- 2H-CuGaO2 (P63/mmc), neutral Cu vacancy, 32-atom cell, from the pure elements: GGA-PBE (remark: doubtful: it includes the strain energy of another functional's geometry) formation energy 0.95 eV
- AlInO3 (R3c), neutral Al-on-In antisite, 40-atom cell, from the pure elements: revTPSS (remark: doubtful: it includes the strain energy of another functional's geometry) formation energy -3.19 eV
- ordered Si0.75Ge0.25O2 (C2, no. 5), neutral Si vacancy (site 2 of 2), 24-atom cell, chemical potentials of the pure elements: MACE-MPA-0 (machine-learned potential) formation energy 16.01 eV
- AlBMo MAB phase, neutral Al vacancy, 30-atom cell, chemical potentials of the pure elements: PET-OMAD-S (machine-learned potential) formation energy 1.31 eV